Simulation summary

the reaction AlHCl* → AlCl* + H* on Rh(111); rev-vdW-DF2; d_TS(Al-H), breaking bond: 2.38 angstrom; imaginary frequency of the transition state (magnitude, rigid slab): 307 cm⁻¹; Bader charge on the adsorbate in the transition state (net): 1.07 e; E_ZPE(TS) − E_ZPE(IS): -0.03 eV
CN(ads) on clean Cu(111), molecularly adsorbed at 1.14 per nm²; RPBE (remark: the same calculation in r2SCAN+rVV10 missed its lab check); adsorbate binding energy E_b (more negative = stronger binding): -3.32 eV